DFT results

MgRh2In [Cmcm] by GGA-PBEsol (remark: doubtful: the cell and its end members may not have kept one structure) -> ΔH_mix relative to Rh₃In (P63/mmc) and Mg₃In (P63/mmc) -387.8 meV per atom